DFT results

formula	symmetry	case	theory	remark	result
tetragonal Sr₂HfRuO₆	I4/m	-1% biaxial strain in the (001) plane	PBEsol	-	unit cell dimension a 5.566 Å; lattice constant c 8.102 Å; D$_{calc}$ 7.287 g/cm^3; average nearest-neighbor distance ⟨d$_{NN}$⟩ 2.097 Å; d$_{min}$(Hf–first shell) 2.043 Å; maximum distance from Hf to its first-shell neighbors 2.067 Å
AlB5P6	Amm2	-	PBE+D3(BJ)	-	DOS within ~0.4 eV of E$_{F}$ 0.064 states/eV per atom
willemite-II Si$_{3}$N$_{4}$	-	+3% uniaxial strain along [001], other dimensions held	PBE	-	ΔE vs. the undeformed cell 9.773 meV/atom; uniaxial stress (tension positive) 10.83 GPa
GeS	Pnma, #62	on the lattice of GeSe	rVV10	-	effective mass of electrons 0.34 m_e
Fe3Rh4In	Pmmm	-	MACE-MPA-0 (machine-learned potential)	-	G$_{H}$ 56.14 GPa; aggregate Young's modulus Y (VRH) 153.3 GPa
AgIn$_{3}$	P4/mmm, #123	-	PBE	without LO-TO splitting	highest-frequency Γ mode without LO–TO splitting 110 cm-1
AuInS$_{2}$	P3m1, #156	-	PBE+D3(BJ)	-	unit cell dimension a 4.130 Å; lattice constant c 6.672 Å; D$_{calc}$ 6.333 g/cm^3; average nearest-neighbor distance ⟨d$_{NN}$⟩ 2.468 Å
Re2Cr	P-3m1	+1.2% biaxial strain in the (10-10) plane	LDA	-	DOS within ~0.2 eV of E$_{F}$ 1.069 states/eV per atom; ΔE vs. the undeformed cell 6.611 meV/atom; average in-plane stress (σ$_{xx}$ + σ$_{yy}$)/2 (tensile > 0) 6.556 GPa
KNaNiF$_{4}$	Fmm2, #42	+2% biaxial strain in the (110) plane	PW91	-	calculated electronic band gap 1.77 eV
hexagonal InGaO$_{3}$	-	-1.5% uniaxial strain along [0001]	PBEsol	-	hole effective mass (harmonic mean over directions) 1.516 m_e; ΔE vs. the undeformed cell 1.673 meV/atom; uniaxial stress (tension positive) -2.879 GPa
1T-HfSe$_{2}$	-	+2% biaxial strain in the (0001) plane	LDA	-	ΔE vs. the undeformed cell 8.618 meV/atom; average in-plane stress (σ$_{xx}$ + σ$_{yy}$)/2 (tensile > 0) 2.856 GPa
ordered Sn$_{0.5}$Ge$_{0.5}$O	P4/nmm, #129	+1.5% biaxial strain in the (001) plane	r2SCAN+rVV10	-	wavenumber of the lowest-lying optical phonon at the Brillouin zone centre (negative if imaginary) -75.49 cm-1
YGaP$_{2}$	P3m1, #156	-	r2SCAN+rVV10	doubtful: the cell is unstable against strain in DFT	stiffness matrix element C11 87.53 GPa; stiffness matrix element C12 39.22 GPa; stiffness matrix element C13 48.97 GPa; stiffness matrix element C33 123.4 GPa; stiffness matrix element C44 -9.39 GPa
CsCl-type HfPt	-	-	PBEsol	-	calculated electronic band gap 0.00 eV
WMo3S8	Imm2	+0.75% uniaxial strain along [100]	PBE+D3(BJ)	-	maximum distance from S to its first-shell neighbors 2.408 Å; average strain perpendicular to the loading direction -0.134 %
Ti$_{5}$Se$_{4}$	I4/m, #87	-1.5% biaxial strain in the (001) plane	r2SCAN	-	volume per atom 17.8 Å³/atom